Computed values

Crystal, Space group, Functional, Energy of formation [eV per atom]
ordered Sn0.25Ge1.75C, C2, r2SCAN, 0.6
Hf3ZrIr4As4 (hafnium zirconium iridium arsenide), P-43m, BEEF-vdW, -0.8
YZrPd2Sb2 (yttrium zirconium palladium antimonide), P-3m1, PBEsol, -0.9
ordered Mg0.75Zn0.25O, I-42m, PBEsol, -2.4
Sc2NiSb (scandium nickel antimonide), Amm2, MACE-MPA-0 (machine-learned potential), -0.7
Sc2Ga2AlAs5 (scandium gallium aluminum arsenide), I-4m2, PET-OMAD-S (machine-learned potential), -0.5
Pd-Mo compound Pd4Mo, R-3m, MACE-MPA-0 (machine-learned potential), 0.0
CaNi4O8, R-3m, PBEsol, -1.2